{"formula": "CuAlTe2", "sg": "#122", "xc": "r2SCAN", "volumetric mass density [g/cm3]": 5.24, "cohesive energy [eV atom⁻¹]": 3.43, "observed": "density = 5.5 g/cm³ (chalcopyrite)"}
{"formula": "Hf2Ti2Al3", "sg": "P6/mmm", "xc": "r2SCAN", "volumetric mass density [g/cm3]": 7.21, "signed distance to the hull of all other phases (positive above) [meV atom⁻¹]": -33, "cohesive energy [eV atom⁻¹]": 5.15, "DOS at EF [per eV per atom]": 0.43}
{"formula": "K2MgTe2", "sg": "Cmc21", "xc": "DD-r2SCANH with spin-orbit coupling", "calculated band gap Eg [eV]": 3.5}
{"formula": "LaSiO", "sg": "R-3m", "xc": "LDA", "G [GPa]": 56, "Young's modulus [GPa]": 141}
{"formula": "Ta3W2B", "sg": "#63", "xc": "r2SCAN", "magnetic moment [μ_B/atom]": 0.0}
{"formula": "Pd3S", "sg": "Cmcm", "xc": "r2SCAN with the coupling to phonons", "γ (r2SCAN, with SOC correction if any) [mJ/(mol K²)]": 2.52}
{"formula": "K2Hg2Sb2Te5Se", "sg": "#31", "xc": "r2SCAN", "formation enthalpy [eV atom⁻¹]": -0.5}
{"formula": "Li3NiIr5Zn", "sg": "#8", "xc": "r2SCAN, intrinsic part, bands filled at 300 K", "r2SCAN SHC [ħ/e S/cm]": 141, "SHC for spin along the spin-current direction (r2SCAN) [ħ/e S/cm]": 371}
{"formula": "Li3Cu2Zn4", "sg": "#164", "xc": "r2SCAN, at 300 K with vibrations", "mean atomic volume at T = 300 K (r²SCAN, lattice vibrations included) [Å³/atom]": 13.33}
{"formula": "PbSc2O2", "sg": "I4/mmm", "xc": "r2SCAN", "atomic volume [Å³/atom]": 17}
{"formula": "CuGaTi2O6", "sg": "#12", "xc": "r2SCAN", "bulk modulus [GPa]": 65}
{"formula": "VRuRh6Ir", "sg": "#65", "xc": "r2SCAN, from the optical spectrum", "Drude plasma frequency [eV]": 5.60}